Computed values

Formula	Symmetry	System	Functional	Remark	Result
tetragonal Ag₉Al₂Sn	P4/mmm	-	r2SCAN	-	mean density of states in a window of roughly ±0.4 eV centred on EF 0.282 states/eV per atom
BaSr2Fe2O6	I4/mmm	(101) surface, 11.3 Å film	HISS	not the ground state	magnetic moment per atom 0.91 μB/atom
La2Pd2SiAs	P-6m2	(11-20) surface, 4.3 Å film	HSE06	-	calculated electronic band gap 0.00 eV
LiTiSi₂O₆ pyroxene (001)	-	9.9 Å thick	MACE-MPA-0+D3(BJ) (machine-learned potential)	-	E_surf 1.64 J/m^2
monoclinic ordered MoS₁.₂₅Se₀.₅Te₀.₂₅	Pm	2D slab, 1-layer-thick film	HISS	-	calculated minimum vertical band gap 2.167 eV; hole effective mass (harmonic mean over directions) 0.516 m₀
CoSeBr	C2/m	sheet, 2 layers	HISS	-	calculated minimum vertical band gap 2.550 eV; hole effective mass (harmonic mean over directions) 1.900 m₀
TaSn2S6	C2/m	-	rVV10	-	mean atomic volume 23.0 A^3/atom
tetragonal K₂CdSiTe₄ (100)	I-42m	12.7 Å thick	revTPSS	doubtful: it includes the strain energy of another functional's geometry	E_surf 0.17 J/m^2
CoPd3	R-3m	(11-20) surface, 5.4 Å film	GAM	-	mean density of states in a window of roughly ±0.2 eV centred on EF 1.292 states/eV per atom; electron spin polarization in an energy window around EF -71.71 %; maximum atom-resolved spin moment 2.214 μB
MgHfPtZn	F-43m	-	r2SCAN	-	ΔEf -0.68 eV atom⁻¹
tetragonal TaIr₃Si₂	P4/mmm	-	HSE06	-	mean atomic volume 13.8 A^3/atom
rhombohedral NiGaF₆	R-3	-	PBEsol	-	mean density of states in a window of roughly ±0.2 eV centred on EF 0.484 states/eV per atom; electron spin polarization in an energy window around EF 99.82 %; maximum atom-resolved spin moment 0.803 μB
monoclinic BaSrRhO₃ (100)	C2/m	6.5 Å thick	HSE06	-	vacuum work function 2.59 eV
tetragonal V₅Se₄ (101)	I4/m	6.2 Å thick	r2SCAN	-	mean density of states in a window of roughly ±0.2 eV centred on EF 0.615 states/eV per atom
ZrNbMn2	Fm-3m	(110) surface, 8.7 Å film	LDA	doubtful	vacuum work function 4.16 eV
triclinic Cu₃V₂O₈	P-1	-	PBEsol+DMFT	-	largest paramagnetic-state d-shell local moment at long times 0.832 μB; maximum instantaneous local moment of a d shell 0.938 μB
cubic PtPS	P2₁3	-	LDA	-	mean density of states in a window of roughly ±0.4 eV centred on EF 0.488 states/eV per atom
rhombohedral MgY₄Zn₂Al (10-10)	R-3m	5.9 Å thick	PBEsol	-	vacuum work function 3.32 eV
HfZrAuAg	P4mm	(110) surface, 12.2 Å film	r2SCAN	-	vacuum work function 4.28 eV
monoclinic BaSrPt₂Al₃	Cm	-	HSE06	-	mean atomic volume 23.2 A^3/atom
orthorhombic Si₄C₃Ge	Pmn2₁	-	LDA	doubtful: it includes the strain energy of another functional's geometry	ΔEf 0.12 eV atom⁻¹
monoclinic CsRbHOCl (010)	Cm	8.6 Å thick	r2SCAN	-	E_vac − E_CBM 0.53 eV
tetragonal Ru₂Al₃ (110)	I4/mmm	8.7 Å thick	LDA	-	mean density of states in a window of roughly ±0.2 eV centred on EF 0.517 states/eV per atom
tetragonal SrTe₂	I4/mcm	-	mBEEF	-	calculated minimum vertical band gap 1.805 eV